Calculated properties

compound, symmetry, system, method, result
ScPb2BiO6, P21/c, "Sb substituting for Bi, 1 in 4", r2SCAN, calculated widest gap near the Fermi level 1.694 eV; calculated gap between filled and empty levels 1.694 eV
BaSr₂CrF₈(110), P1̄, 7.1 Å film, r2SCAN+rVV10, net moment 0.33 μB/atom